DFT results

Calculations on Mg on the Dy site (MgDy) in rhombohedral DyNaSe2 in R-3m with r²SCAN+rVV10 with HSE06 band edges (remark: further charges may be stable; 4f levels left out) yield a (0/1-) level relative to the valence band maximum of 0.30 eV and a (0/1-) level's depth below the conduction band minimum of 2.31 eV.
Calculations on F on the Se site (FSe) in orthorhombic LaTlGeSe4 in Pbca (Wyckoff position 8c at (0.03, 0.69, 0.0)) with r²SCAN+rVV10 with HSE06 band edges yield a (1+/1-) level relative to the valence band maximum of 0.91 eV and a (1+/1-) level's depth below the conduction band minimum of 1.08 eV.
With DD-RSH-CAM, we obtain for an In-on-Sr antisite (InSr) in orthorhombic In2Sr3P4 in Pnnm (crystallographic site 2a located at 0, 0, 0) (remark: further charges may be stable) a (1+/0) level relative to the valence band maximum of 1.07 eV, a (1+/0) level's depth below the conduction band minimum of 0.37 eV, a (0/1-) level relative to the valence band maximum of 1.26 eV and a (0/1-) level's depth below the conduction band minimum of 0.18 eV.
Calculations on a H interstitial defect (H_i) in BaSi2-type BaGe2 with HSE06 yield a (1+/1-) level relative to the valence band maximum of 0.60 eV and a (1+/1-) level's depth below the conduction band minimum of 0.39 eV.